DFT results

Formula, Symmetry, Case, Theory, Remark, Surface energy [J/m²]
CsCl-type thorium monoselenide (110), -, thickness t = 5.1 Å, DFT-HSE06, doubtful: it includes the strain energy of another functional's geometry, 0.96
cobalt phosphosulfide (CoPS), P21/c, "(010)-oriented surface, thickness t = 13.4 Å", DFT-r2SCAN, -, 1.55